First-principles data

formula  space group  system  functional  remark  result
half-Heusler ScNiBi  F-43m  (110)-oriented surface, 6.5 Å film  PBEsol  -  γ_surf 1.37 J/m2
A15 Ta3Au  -  palladium incorporated on the tantalum sublattice (Pd_Ta), 1 in 24  optB88-vdW  -  DOS near EF (about ±0.4 eV) 0.986 states/eV per atom
Ge3Bi10Se2Te21  Cm  middle pair  GW (G₀W₀@PBEsol)  -  calculated widest band gap in the vicinity of the Fermi level 0.726 eV; calculated energy separation between the highest filled and lowest empty states 0.726 eV
ordered Cs1.5Rb0.5S  P-4m2  oxygen incorporated on the sulfur sublattice (O_S), 1 in 16  vdW-DF  -  calculated widest band gap in the vicinity of the Fermi level 1.425 eV; calculated energy separation between the highest filled and lowest empty states 1.425 eV
Sc8C3Se3O  R-3m  neutral Sc interstitial, 30-atom cell  HSE06  -  DOS near EF (about ±0.4 eV) 0.294 states/eV per atom
CuSbSnS4  Imma  P substituting for Sb, 1 in 4  PBEsol  -  ΔE_sub 0.52 eV
Hf6NiTe2  P31m  selenium incorporated on the tellurium sublattice (Se_Te), 1 in 6  HSE06  -  DOS near EF (about ±0.4 eV) 0.472 states/eV per atom
V2CrS4Se2  P3m1  phosphorus incorporated on the selenium sublattice (P_Se) (site 2 of 2), 1 in 8  PET-OMat-S (machine-learned potential)  doubtful: it includes the strain energy of another functional's geometry  ΔE_sub 1.00 eV